First-principles data

CaAg3Au2 (Imm2) by DFT-LDA (remark: doubtful: it includes the strain energy of another functional's geometry) → enthalpy of formation -0.29 eV atom⁻¹
CdGeO3 (cadmium metagermanate) (R-3), at the lattice parameters of ZnGeO3 by r2SCAN+D3(BJ)-ATM → calculated band-gap energy 3.32 eV
Ge3N4 (germanium nitride) (P31c), ε_biax = +3.6% in the (11-20) plane, all other strains zero by HSEsol → calculated lowest direct band-gap energy E_dir 3.080 eV
La3ScS6 (P3m1) by r2SCAN+SOC → V/N 25.2 Å³/atom
Li3SbSe2Te2 (Cmm2) by HISS → V/N 35.7 Å³/atom
Ta4InC2P (P-6m2) by r2SCAN meta-GGA → N(E) within ~0.2 eV of EF 0.364 states/eV per atom
HfTaCu (I4mm) by HSE06 hybrid DFT → calculated band-gap energy 0.00 eV
NiAuBi3 (P21/m) by mBEEF → calculated band-gap energy 0.00 eV